First-principles data

MoZrN2 (P-6m2) | PBEsol | density of states within about 0.2 eV of the Fermi level: 0.532 states/eV per atom
CoNiAl2 (P4/mmm) | PBEsol | density of states within about 0.2 eV of the Fermi level: 0.549 states/eV per atom | mean Fermi velocity: 3.898 10⁵ m/s
CoRh (R-3m), P = 1.5 GPa | PBE | density of states within about 0.2 eV of the Fermi level: 1.490 states/eV per atom | mean Fermi velocity: 3.622 10⁵ m/s | spin polarisation near the Fermi level: -19.60 % | largest spin moment on one atom: 1.796 μB
B2 FeCo, uniaxial strain ∥ [111]: +3% | r2SCAN | density of states within about 0.2 eV of the Fermi level: 0.371 states/eV per atom | mean Fermi velocity: 6.063 10⁵ m/s | spin polarisation near the Fermi level: -31.33 % | largest spin moment on one atom: 3.011 μB; vs experiment: unstrained FeCo (Pm-3m): ordered moment = 2.9 μB (for Fe, ordered alloy, neutron diffraction and magnetometer)